Simulation summary

According to r2SCAN+rVV10 on r2SCAN geometries, cleavage through a sheet of P on Cu sites in the (100) plane of Cu (space group Fm-3m) (3.92 P per nm² or 1 per 4 primitive cells of the plane, neutral cell, cut between atomic planes 1.79 Å apart) (remark: the same calculation in r2SCAN missed its lab check) has a relaxed ΔW_sep per P atom (bulk-to-surface E_seg, negative if embrittling) of -0.89 eV and a relative change in relaxed cleavage energy compared with the pristine crystal of -13.7 %.
At the r2SCAN+rVV10 on r2SCAN geometries level, (10-10) cleavage with P replacing N atoms at the fracture plane in TaN (space group P-6m2) (WC structure type, 2.95 P/nm² = 1 per 4 primitive 2D cells, no net cell charge, interplanar spacing at the cut 1.70 Å, terminations N and Ta on the two faces) (remark: not checked against measurements; r2SCAN probably overstates the clean faces' magnetism; the clean faces are a reconstruction, which may need heat to form) shows a relaxed ΔW_sep per P atom (bulk-to-surface E_seg, negative if embrittling) of -2.17 eV, a relative change in relaxed cleavage energy compared with the pristine crystal of -20.7 % and a relaxed work of separation W_sep (both surfaces combined) of 3.91 J/m^2.